First-principles data

Formula; Space group; Method; Remark; Formation energy referenced to the Immm phases of NaIn2I3 and NaIn2Cl3 [meV per atom]
Na2In4ICl5; No. 12; WC; doubtful: it includes the strain energy of another functional's geometry; 1.976
NaIn2I2Cl; No. 15; r²SCANh; doubtful: it includes the strain energy of another functional's geometry; -17.40
Na2In4I3Cl3; No. 5; GGA-PBEsol; doubtful: the cell and its end members may not have kept one structure; -11.99